| Compound | Space group | Method | E$_{form}$ [eV per atom] |
|---|---|---|---|
| ordered NbAs$_{0.375}$P$_{0.625}$ | No. 25 | PET-MAD-S 1.6 (machine-learned potential) | -0.98 |